Calculated properties

- zinc blende boron nitride, C_{N}, charge state -1: DFT-PBEsol nearest-neighbor C–B distance (4 B atoms) 1.55 Å, C–B stretching force constant for the 4 nearest B neighbors 16.8 eV/Å²